CH$_{3}$C(C)C(CH$_{3}$)O adsorbate on Ru(0001) by RPBE//rev-vdW-DF2 (remark: the same calculation in rev-vdW-DF2 missed its lab check) → formation energy (gas-phase references: CH$_{4}$, H$_{2}$O, H$_{2}$) 5.39 eV